DFT results

crystal	space group	functional	result
(010)-oriented LiSi3P3 surface	No. 26	r2SCAN meta-GGA	E_surf 0.3 J m⁻²
CaBi6V4O20	No. 2	HSE06 hybrid DFT	theoretical smallest direct gap 4.23 eV; ρ 6.44 g/cm³; E_hull (compound itself excluded from the hull) -13 meV atom⁻¹